Calculations on the gas-phase oxidative addition Rh(C2H4)2(acac) + SiH2Cl2 → Rh(SiH2Cl)(C2H4)2(acac)Cl (acac: acetylacetonate) with transition-state theory with Eckart tunneling on PBE0-D3(BJ)//ωB97X-D3(BJ) (remark: the same calculation in ωB97M-V missed its lab check on rates; part of the path wasn't followed, so the barrier may be higher; may be far slower at low pressure) yield a log10 k at 100 °C (high-pressure limit, k in cm³ molecule⁻¹ s⁻¹) of -24.8, a log10 k at 200 °C (high-pressure limit, k in cm³ molecule⁻¹ s⁻¹) of -22.8, a log10 k at 300 °C (high-pressure limit, k in cm³ molecule⁻¹ s⁻¹) of -21.5 and a log10 k at 400 °C (high-pressure limit, k in cm³ molecule⁻¹ s⁻¹) of -20.6.

With transition-state theory with Eckart tunneling on CCSD(T)//ωB97X-D3(BJ), we obtain for the gas-phase formation of GeH3Cl and SiHCl3 from GeH4 and SiCl4 via ligand exchange (remark: not checked against measurements; its basis overbinds saddles with such heavy atoms, so the barrier is probably too low) a log10 k at 100 °C (high-pressure limit, k in cm³ molecule⁻¹ s⁻¹) of -42.5, a log10 k at 200 °C (high-pressure limit, k in cm³ molecule⁻¹ s⁻¹) of -36.2, a log10 k at 300 °C (high-pressure limit, k in cm³ molecule⁻¹ s⁻¹) of -32.1 and a log10 k at 400 °C (high-pressure limit, k in cm³ molecule⁻¹ s⁻¹) of -29.2.

With transition-state theory with Eckart tunneling on r2SCAN-D4//ωB97X-D3(BJ), we obtain for the gas-phase reaction Si(CH3)4 + CH3SH → Si(CH3)3(SCH3) + CH4 (remark: the same calculation in ωB97M-V missed its lab check on rates) a log10 k at 100 °C (high-pressure limit, k in cm³ molecule⁻¹ s⁻¹) of -42.8, a log10 k at 200 °C (high-pressure limit, k in cm³ molecule⁻¹ s⁻¹) of -36.7, a log10 k at 300 °C (high-pressure limit, k in cm³ molecule⁻¹ s⁻¹) of -32.7 and a log10 k at 400 °C (high-pressure limit, k in cm³ molecule⁻¹ s⁻¹) of -29.9.

With transition-state theory with Eckart tunneling on PBE0-D3(BJ)//ωB97X-D3(BJ), we obtain for the gas-phase ligand exchange PtH2(MeCp)(CH3) + SiH4 → PtH3(MeCp) + SiH3CH3 (remark: not checked against measurements; a far lower saddle may exist) a log10 k at 100 °C (high-pressure limit, k in cm³ molecule⁻¹ s⁻¹) of -38.6, a log10 k at 200 °C (high-pressure limit, k in cm³ molecule⁻¹ s⁻¹) of -33.3, a log10 k at 300 °C (high-pressure limit, k in cm³ molecule⁻¹ s⁻¹) of -29.8 and a log10 k at 400 °C (high-pressure limit, k in cm³ molecule⁻¹ s⁻¹) of -27.4.

With transition-state theory with Eckart tunneling on CCSD(T)//ωB97X-D3(BJ), we obtain for the gas-phase reaction Al(C2H5)Cl2 + HCl → AlCl3 + C2H6 (remark: the same calculation in ωB97M-V missed its lab check on rates) a log10 k at 100 °C (high-pressure limit, k in cm³ molecule⁻¹ s⁻¹) of -15.9, a log10 k at 200 °C (high-pressure limit, k in cm³ molecule⁻¹ s⁻¹) of -15.4, a log10 k at 300 °C (high-pressure limit, k in cm³ molecule⁻¹ s⁻¹) of -15.0 and a log10 k at 400 °C (high-pressure limit, k in cm³ molecule⁻¹ s⁻¹) of -14.7.

With transition-state theory with Eckart tunneling on ωB97M-V//ωB97X-D3(BJ), we obtain for the gas-phase formation of InH2Cl and SiH3Cl from InHCl2 and SiH4 via ligand exchange (remark: not checked against measurements) a log10 k at 100 °C (high-pressure limit, k in cm³ molecule⁻¹ s⁻¹) of -24.5, a log10 k at 200 °C (high-pressure limit, k in cm³ molecule⁻¹ s⁻¹) of -22.1, a log10 k at 300 °C (high-pressure limit, k in cm³ molecule⁻¹ s⁻¹) of -20.5 and a log10 k at 400 °C (high-pressure limit, k in cm³ molecule⁻¹ s⁻¹) of -19.3.

With transition-state theory with Eckart tunneling on ωB97M-V//ωB97X-D3(BJ), we obtain for the gas-phase formation of SiH2F2 and BH2F from SiHF3 and BH3 via ligand exchange (remark: not checked against measurements) a log10 k at 100 °C (high-pressure limit, k in cm³ molecule⁻¹ s⁻¹) of -21.6, a log10 k at 200 °C (high-pressure limit, k in cm³ molecule⁻¹ s⁻¹) of -19.8, a log10 k at 300 °C (high-pressure limit, k in cm³ molecule⁻¹ s⁻¹) of -18.6 and a log10 k at 400 °C (high-pressure limit, k in cm³ molecule⁻¹ s⁻¹) of -17.8.

With transition-state theory with Eckart tunneling on CCSD(T)//ωB97X-D3(BJ), we obtain for the gas-phase protolysis InCl3 + CH3SH → In(CH3S)Cl2 + HCl (remark: the same calculation in ωB97M-V missed its lab check on rates; its basis overbinds saddles with such heavy atoms, so the barrier is probably too low) a log10 k at 100 °C (high-pressure limit, k in cm³ molecule⁻¹ s⁻¹) of -13.5, a log10 k at 200 °C (high-pressure limit, k in cm³ molecule⁻¹ s⁻¹) of -13.7, a log10 k at 300 °C (high-pressure limit, k in cm³ molecule⁻¹ s⁻¹) of -13.7 and a log10 k at 400 °C (high-pressure limit, k in cm³ molecule⁻¹ s⁻¹) of -13.7.

With transition-state theory with Eckart tunneling on PBE0-D3(BJ)//ωB97X-D3(BJ), we obtain for the gas-phase reaction In(CH3O)(CH3)2 + CH3OH → In(CH3O)2(CH3) + CH4 (remark: the same calculation in ωB97M-V missed its lab check on rates) a log10 k at 100 °C (high-pressure limit, k in cm³ molecule⁻¹ s⁻¹) of -21.0, a log10 k at 200 °C (high-pressure limit, k in cm³ molecule⁻¹ s⁻¹) of -19.8, a log10 k at 300 °C (high-pressure limit, k in cm³ molecule⁻¹ s⁻¹) of -18.8 and a log10 k at 400 °C (high-pressure limit, k in cm³ molecule⁻¹ s⁻¹) of -18.2.

Calculations on the gas-phase protonolysis of CpTa(CO)4 by PH3, giving Ta(PH2)(CO)4 and CpH with transition-state theory with Eckart tunneling on PW6B95-D3(BJ)//ωB97X-D3(BJ) (remark: the same calculation in ωB97M-V missed its lab check on rates) yield a log10 k at 100 °C (high-pressure limit, k in cm³ molecule⁻¹ s⁻¹) of -42.8, a log10 k at 200 °C (high-pressure limit, k in cm³ molecule⁻¹ s⁻¹) of -36.6, a log10 k at 300 °C (high-pressure limit, k in cm³ molecule⁻¹ s⁻¹) of -32.5 and a log10 k at 400 °C (high-pressure limit, k in cm³ molecule⁻¹ s⁻¹) of -29.6.

With transition-state theory with Eckart tunneling on PBE0-D3(BJ)//ωB97X-D3(BJ), we obtain for the abstraction reaction MoO2F2 + SiCl3 → MoO2F + SiCl3F in the gas phase (remark: not checked against measurements; overstated, as the saddle lies below the reactants) a log10 k at 100 °C (high-pressure limit, k in cm³ molecule⁻¹ s⁻¹) of -15.9, a log10 k at 200 °C (high-pressure limit, k in cm³ molecule⁻¹ s⁻¹) of -15.8, a log10 k at 300 °C (high-pressure limit, k in cm³ molecule⁻¹ s⁻¹) of -15.7 and a log10 k at 400 °C (high-pressure limit, k in cm³ molecule⁻¹ s⁻¹) of -15.6.

Calculations on the gas-phase formation of GeCl3CH3 and Ga(CH3)2Cl from GeCl4 and Ga(CH3)3 via ligand exchange with transition-state theory with Eckart tunneling on ωB97M-V//ωB97X-D3(BJ) (remark: not checked against measurements) yield a log10 k at 100 °C (high-pressure limit, k in cm³ molecule⁻¹ s⁻¹) of -26.2, a log10 k at 200 °C (high-pressure limit, k in cm³ molecule⁻¹ s⁻¹) of -23.8, a log10 k at 300 °C (high-pressure limit, k in cm³ molecule⁻¹ s⁻¹) of -22.3 and a log10 k at 400 °C (high-pressure limit, k in cm³ molecule⁻¹ s⁻¹) of -21.1.